Na2La2Mn2AlO10 in I4/mmm, #139 by DFT-r2SCAN -> modulus of rigidity 50 GPa, Young modulus 133 GPa
NiAuZn in P4mm, #99 by r2SCAN+rVV10 -> modulus of rigidity 39 GPa, Young modulus 108 GPa
YRh3Be in Pm-3m by DFT-r2SCAN -> modulus of rigidity 78 GPa, Young modulus 202 GPa
α-Sr2VO4 in I4/mmm by r2SCAN+U -> modulus of rigidity 74 GPa, Young modulus 186 GPa
calcium ferrite-type CaAl2O4 by DFT-r2SCAN -> modulus of rigidity 137 GPa, Young modulus 337 GPa
NaNb2O4 in Pmmn, #59 by DFT-r2SCAN -> modulus of rigidity 44 GPa, Young modulus 117 GPa
SrPb4Bi5Cu5O10Se5 in P4/n, #85 by r2SCAN+rVV10 -> modulus of rigidity 26 GPa, Young modulus 67 GPa
AlGe in P-1, #2 by DFT-r2SCAN -> modulus of rigidity 43 GPa, Young modulus 106 GPa
NaB13C2 in Imma, #74 by DFT-r2SCAN -> modulus of rigidity 126 GPa, Young modulus 315 GPa
ZrSiSe in P4/nmm, #129 by DFT-r2SCAN -> modulus of rigidity 59 GPa, Young modulus 143 GPa
Sr5NiPd3Zn in Cmc21 by DFT-r2SCAN -> modulus of rigidity 19 GPa, Young modulus 48 GPa
ZrSi in Cmcm, #63 by DFT-r2SCAN -> modulus of rigidity 56 GPa, Young modulus 147 GPa
Ca4GeSi in Pmc2_1, #26 by DFT-r2SCAN -> modulus of rigidity 24 GPa, Young modulus 59 GPa
rhodonite (MnSiO3) by r2SCAN+U -> modulus of rigidity 45 GPa, Young modulus 118 GPa
InTa3S6 in P-62m by DFT-r2SCAN -> modulus of rigidity 25 GPa, Young modulus 62 GPa
Ta2GaN in P6_3/mmc, #194 by DFT-r2SCAN -> modulus of rigidity 110 GPa, Young modulus 286 GPa